Simulation summary

- unsupported (01-12) slab of corundum-type α-Al2O3 (space group R-3c) containing 8 cation layers, hkl in the 4.8 × 4.8 × 13.0 Å cell setting, 2 H2O/24 Å² adsorbed on each face: r²SCAN+rVV10 (remark: not checked against measurements) mean d(M–O_3c) at the surface 1.88 Å, average Bader charge on surface O atoms bonded to 3 cations -1.63 e, mean d(M–O_4c) at the surface 1.92 Å, average Bader charge on surface O atoms bonded to 4 cations -1.68 e, mean OH–cation bond distance for surface OH with 1 cation neighbour 1.83 Å, mean QTAIM charge of surface OH with 1 nearest-neighbour cation -0.79 e